Calculated properties

| crystal | space group | method | softest optical mode frequency at the Γ point (r2SCAN, negative for an unstable mode) [1/cm] | highest Γ-point phonon frequency without LO-TO splitting (r2SCAN) [1/cm] | DFT (r2SCAN) frequency of the lowest-lying period-doubling lattice mode (imaginary taken as negative) [1/cm] | frequency of the most unstable phonon mode from r2SCAN (negative, or 0 if all modes are stable) [1/cm] | phonon cutoff frequency from r2SCAN [1/cm] | average phonon frequency (r2SCAN) [1/cm] |
|---|---|---|---|---|---|---|---|---|
| magnesium cobalt beryllium silicide MgCo2Be8Si | #115 | r2SCAN, harmonic | 186 | 898 | 142 | 0 | 898 | 459 |